DFT results

LaAuAl6 [P4/mmm] by r²SCAN => mass density 5.163 g/cc, mean nearest-neighbor separation 2.684 Å, cell parameter a 4.392 Å, c-axis lattice parameter 8.298 Å, mean Al–neighbor distance (5 nearest neighbors) 2.654 Å
tetragonal Au2RhY [I-4m2, tetragonal], neutral interstitial xenon, 32-atom supercell by r²SCAN (remark: doubtful: a label or description may not fit the structure that was computed) => density of electronic states g(E) within roughly 0.4 eV on either side of the Fermi level 0.378 states/eV per atom
In2Ga6Se7S [Cm] by HISS => calculated electronic band gap 2.1 eV
(1 0 0) tetragonal In5Ti2Zr surface [I4/mmm, tetragonal], 4.3 Å thick by GGA-PBEsol => density of electronic states g(E) within roughly 0.2 eV on either side of the Fermi level 1.428 states/eV per atom
Rh5Ni4 [I4/mmm], (101) surface, 6.6 Å film by GGA-PBEsol => total magnetic moment per atom 0.4 Bohr magnetons per atom
orthorhombic ReMoS3Te [Pmn21, orthorhombic], two-dimensional (2D) nanosheet, 4L by r2SCAN+D3(BJ)-ATM (remark: doubtful) => work function Φ 4.5 eV
monoclinic Cd3PbS4 [Cm, monoclinic] by N12 => θ_D from elastic constants 163.6 K
(10-10) rhombohedral AgPd2RhSc4 surface [R-3m, rhombohedral], 5.3 Å thick by HSE => work function Φ 3.3 eV
(1 1 0) orthorhombic BiCaO2I surface [Cmcm, orthorhombic], 5.2 Å thick by HSE => mean nearest-neighbor separation 2.365 Å, slab thickness between the outermost nuclei 3.585 Å, minimum interatomic distance 2.149 Å
Rb2CaCl2I2 [I4/mmm] by HSE => calculated widest band gap in the vicinity of the Fermi level 5.197 eV, calculated ε(lowest unoccupied) − ε(highest occupied) 5.197 eV
monoclinic gallium(III) selenide [C2/m, monoclinic] by r2SCAN+D3(BJ) (remark: doubtful) => orientationally averaged effective hole mass (harmonic average) 0.577 m0
rhombohedral FeLa2NaO6 [R-3, rhombohedral], titanium-on-lanthanum substitution, 1 in every 6 substituted by r2SCAN+rVV10 => total magnetic moment per cell 8 μ_B, maximum spin magnetic moment on a single atom 2.415 μ_B
orthorhombic ordered Ta0.375Nb0.625P [Amm2, orthorhombic], titanium-on-niobium substitution (site 3 of 4), 1 in every 10 substituted by PET-MAD-S 1.6+D3(BJ) (machine-learned potential) => substitution energy E_sub -0.5 eV
trigonal silicon phosphide [P-3m1, trigonal], neutral phosphorus vacancy, 36-atom supercell by r2SCAN+rVV10 => maximum spin magnetic moment on a single atom 0.088 μ_B
FeRh2Al8, (001) film, about 11 Å thick (on the ordered crystal's own axes), with Si for the outermost Al by HISS => calculated electronic band gap 0.0 eV
MnCu2Zn6 [C2/m], (010) surface, 3.8 Å film by GGA-PBEsol (remark: not the ground state) => surface energy per unit area 1.4 J/m²
rhombohedral HfBi2CaO6 [R3, rhombohedral], mercury-on-bismuth substitution (site 2 of 2), 1 in every 6 substituted by LDA => total magnetic moment per cell 0.920 μ_B, maximum spin magnetic moment on a single atom 0.152 μ_B
(0 1 0) monoclinic HfY2MgO6 surface [P21/c, monoclinic], 8.5 Å thick by HISS => IP 7.3 eV
In3AlP2Sb2 [Fmm2], neutral Sb interstitial, 32-atom cell, from the pure elements by optB88-vdW (remark: doubtful: it includes the strain energy of another functional's geometry) => defect formation energy 3.3 eV
(1 0 0) tetragonal NiTiGe2 surface [P4/nmm, tetragonal], 5.5 Å thick by HSE => work function Φ 4.5 eV
orthorhombic Rh5Co3Cr [Imm2, orthorhombic] by MACE-MPA-0 (machine-learned potential) => volume 13 Å³/atom
cubic AlNi2V [Fm-3m, cubic] by r²SCAN => density of electronic states g(E) within roughly 0.2 eV on either side of the Fermi level 0.830 states/eV per atom, mean magnitude of the group velocity on the Fermi surface 2.567 10⁵ m/s
trigonal PtSSe [P3m1, trigonal], phosphorus-on-sulfur substitution (site 3 of 4), 25% P substitution by r²SCAN => density of electronic states g(E) within roughly 0.4 eV on either side of the Fermi level 0.197 states/eV per atom
(1 0 0) tetragonal AuBa2 surface [I4/mcm, tetragonal], 3.9 Å thick by HSE => calculated electronic band gap 0.0 eV